DFT results

2H-tungsten(IV) selenide, Re–H defect pair ($\mathrm{Re_{W}}$–$\mathrm{H_{i}}$), 2H polytype, at the measured lattice, charge 0, C2v symmetry, local vibrational mode: the 2nd highest of 3; PBEsol; harmonic vibrational wavenumber 1219 1/cm
Pca2₁ HfO$_2$ with 6.25% Sc on cation sites, compensated by vacancies on 1.56% of O sites, (001) epitaxial film, biaxial strain of -2%, alloy modelled by one Hf$_{30}$Sc$_2$O$_{63}$ SQS, spatially uniform switching via a tetragonal structure; r2SCAN+rVV10; volume per cation at the transition state 32.17 Å^3; theoretical energy gap (at the transition state) 4.54 eV
α-quartz silicon dioxide [P3$_2$21], Hf–S defect pair (HfSi–SO), charge +1, spin 1/2, about C1 symmetry, nucleus: Si with 3 O at 1.60 Å and 1 S at 2.13 Å, 2.13 Å from the atom with the most spin; PBEsol on HSE06 geometries (remark: the isotropic part lacks core polarization); A$_{iso}$(²⁹Si) 24.5 MHz; axial component b of the ²⁹Si hyperfine tensor (A∥ = a + 2b) 0.44 MHz
clean W(110) surface after uptake of 1.2 Br atoms/nm², reaction 1/2 Br2(g) → Br(surface), simulation cell with a 0.85 nm² cross-section parallel to the surface; RPBE//r2SCAN+rVV10 (remark: r2SCAN+rVV10 missed its lab check); average reaction energy from zero to this coverage -2.15 eV
O vacancy close to the Ge(001)/HfO$_2$ interface, 0.4 Å into the amorphous HfO2 from interface 1, the upper (001) face of Ge against HfO2, total charge +2, reaction: H in the O vacancy + H on a nearby anion → the vacancy + H2; HISS (remark: one path at one site in one model; the vacancy has moved by the end; not checked against measurements); activation energy of the reverse reaction 0.84 eV; energy difference between final and initial states, E$_f$ − E$_i$ 0.90 eV
clean AlSb (110), neutral In atom on Al's site, cell cross-section 1.61 nm² parallel to the surface; RPBE//r2SCAN+rVV10 (remark: r2SCAN+rVV10 missed its lab check); surface segregation energy referenced to layer 6, negative if favored -0.38 eV; segregation energy, 6th atomic layer → 2nd atomic layer (negative = favourable) -0.08 eV; 6th-to-3rd-layer segregation energy, negative when segregation is favoured -0.01 eV; layer-6-to-layer-4 segregation energy, negative values favour segregation -0.01 eV
zinc-blende indium(III) phosphide [F$\bar{4}$3m], Sn–vacancy defect pair (SnIn–VP), charge 0, atom: Sn with 3 P at 2.60 to 2.64 Å, part of the defect; PBEsol ΔSCF on r2SCAN geometries (remark: such values missed their lab check, which had only other elements; one k-point can split like atoms by about 0.3 eV); Sn 3d core-level binding energy shift relative to substitutional Sn on the In site in charge state +1 -1.13 eV
rock-salt MgO with 4 Al for Mg and 2 Mg vacancies in 16 formula units, lowest arrangement found, stress-free, space group C2/m, pseudocubic axes a ≤ b ≤ c; LDA (remark: the same calculation in PBEsol on the r2SCAN+rVV10 structure missed its lab check); optical relative permittivity parallel to a 3.10; ε^∞_bb 3.06; high-frequency dielectric constant along c 3.06
missing O atom near the interface of amorphous SiO$_2$ with amorphous InGaZnO$_4$, atomistic model 2, depth in a-InGaZnO$_4$ = 1.2 Å, relative to interface 1; r2SCAN (remark: one site in one model; one charge is only metastable; the defect moves or rebonds away from this site; an unsure charge correction; a lower structure may be missing; the same calculation in HSE06 missed its lab check); E$_t$ − E$_v$ (+2/+1), a-InGaZnO$_4$ 4.57 eV; E$_t$ − E$_v$ (+2/0), a-InGaZnO$_4$ 2.93 eV
hydroxylated (0001) surface of α-Al$_2$O$_3$ with a bridging OH density of 15.3 nm⁻², reaction O-AlMeCl* + O3 → O-AlCl(OOOMe)* (oxidant's insertion; following O-H* + AlMe2Cl → O-AlMeCl* + CH4; the grafted Al is bonded to one O and two OH of the surface), cell cross-section 1.37 nm² parallel to the surface; RPBE//r2SCAN+rVV10 (remark: not checked against measurements; a barrierless path may exist; a higher saddle may lie on the way; its electronic state is in doubt; one determinant describes ozone poorly; the saddle covers only a later part of the step); activation energy relative to the initial point of the path 0.12 eV
silver at the Σ17 (530) symmetric grain boundary with tilt axis [001] in body-centred cubic molybdenum, taking the place of molybdenum atoms, 1.15 solute atoms per square nanometre; r2SCAN + Landauer transport (remark: this method missed its lab check on pure metals' clean boundaries; may not be converged); additional specific resistance due to the solute -0.003 fΩ m²; specific resistance (resistance × area) 0.858 fΩ m²; mean reflection coefficient for electrons 50.7 %; specific Landauer conductance (per unit area) 0.5906 ×10¹⁵ S/m²
Zr single atom on defective free-standing 1H-MoTe$_2$ monolayer with one missing Mo atom; HSE06+rVV10 on r2SCAN+rVV10 geometries (remark: not checked against measurements; a trap on the path costs more to leave; leaving the opening costs more); penetration barrier through the sheet from the landing site 0.20 eV